First-principles data

## gas-phase reaction GaMe2(OtBu) → GaMe2(OH) + Me2C=CH2
transition-state theory on PBE0-D3(BJ) results
remark: not checked against measurements
log10 of the high-pressure-limit rate constant in s⁻¹ at 200 °C: -13.2
log10 of the high-pressure-limit rate constant in s⁻¹ at 300 °C: -8.5
log10 of the high-pressure-limit rate constant in s⁻¹ at 400 °C: -5.1

## gas-phase reaction SbH2(OtBu) → SbH + tBuOH
transition-state theory on CCSD(T)//PBE0-D3(BJ) results
remark: not checked against measurements; the products need a change of spin
log10 of the high-pressure-limit rate constant in s⁻¹ at 200 °C: -7.6
log10 of the high-pressure-limit rate constant in s⁻¹ at 300 °C: -3.9
log10 of the high-pressure-limit rate constant in s⁻¹ at 400 °C: -1.3

## gas-phase reaction Hf(NEt2)(OMe)3 → Hf(NHEt)(OMe)3 + C2H4
transition-state theory on r2SCAN-D4//PBE0-D3(BJ) results
remark: not checked against measurements
log10 of the high-pressure-limit rate constant in s⁻¹ at 200 °C: -16.3
log10 of the high-pressure-limit rate constant in s⁻¹ at 300 °C: -11.1
log10 of the high-pressure-limit rate constant in s⁻¹ at 400 °C: -7.5

## gas-phase reaction Cu(NEtMe) → Cu(NHMe) + C2H4
transition-state theory on r2SCAN-D4//PBE0-D3(BJ) results
remark: not checked against measurements; the program warned about an electronic state
log10 of the high-pressure-limit rate constant in s⁻¹ at 200 °C: -9.1
log10 of the high-pressure-limit rate constant in s⁻¹ at 300 °C: -5.2
log10 of the high-pressure-limit rate constant in s⁻¹ at 400 °C: -2.4